compound  space group  case  functional  remark  result
beta-Si3N4  P6_3/m  substitutional carbon on the nitrogen site neighboring substitutional carbon on the silicon site (C_N–C_Si), charge +2, spin 1/2, on the N site with 3 Si at a mean 1.73 Å, about Cs symmetry, nucleus: C with 2 N at 1.36 Å and 1 C at 1.47 Å, part of the defect, 1.47 Å from the atom with the most spin  PBEsol on HSE06 geometries  -  isotropic ¹³C hyperfine coupling a -27.7 MHz; axial ¹³C hyperfine coupling b (A∥ = a + 2b) -1.61 MHz; net spin on the atom (in its Voronoi cell) 0.004 electrons
gas-phase reaction SiF3(OEt) → SiF3 + OEt  -  -  a collision-limit estimate on CCSD(T)//PBE0-D3(BJ)  not checked against measurements  log10 of an upper bound on the high-pressure rate constant in s⁻¹ (200 °C) -39.3; log10 of an upper bound on the high-pressure rate constant in s⁻¹ (300 °C) -28.9; log10 of an upper bound on the high-pressure rate constant in s⁻¹ (400 °C) -21.7
AlP  F-43m  Sb_P at the (111) intrinsic stacking fault, charge state 0  HSE06 on r2SCAN geometries (VASP)  not checked against measurements  segregation energy (on the site nearest the fault plane, negative if bound) -0.018 eV
SiF4 adsorbed on Ir(211)  -  -  rev-vdW-DF2  this method missed its lab check on binding energies  harmonic free energy of adsorption at 10 Pa (200 °C) 0.83 eV; harmonic free energy of adsorption at 10 Pa (300 °C) 1.04 eV; harmonic free energy of adsorption at 10 Pa (400 °C) 1.24 eV